DFT results

[GGA-PBEsol] In2TeS (Pmn21) (remark: doubtful): average electron effective mass = 0.39 mₑ
[r²SCAN] YLuCl6 (C2, no. 5) (remark: doubtful): average electron effective mass = 1.20 mₑ
[LDA] Cu2GaBSe4 (I-4): average electron effective mass = 0.10 mₑ
[mBJ] RbAlHf2S4O2 (Cmmm, no. 65): average electron effective mass = 0.35 mₑ
[GGA-PBE] Ge2SnSiO8 (P1): average electron effective mass = 0.97 mₑ
[GGA-PBE] Ba2SnPbTi4O12 (Amm2) (remark: doubtful): average electron effective mass = 1.00 mₑ
[GGA-PBE] SnSiO4 (C2, no. 5): average electron effective mass = 0.63 mₑ
[GGA-PBE] Zn3Hg3S4Se2 (P1, no. 1) (remark: doubtful: the gap is so narrow that the bands may be inverted): average electron effective mass = 0.04 mₑ
[r2SCAN+D3(BJ)] Sb2Te3 (R-3m), sheet, 1 layer: average electron effective mass = 0.11 mₑ
[r²SCAN] Sc2BiO4Br (P4/mmm, no. 123): average electron effective mass = 0.85 mₑ
[optB88-vdW] Sn2GeSiO8 (P2/m): average electron effective mass = 0.21 mₑ
[PBE+D3(BJ)] HfZrCl8 (P2, no. 3) (remark: doubtful): average electron effective mass = 6.03 mₑ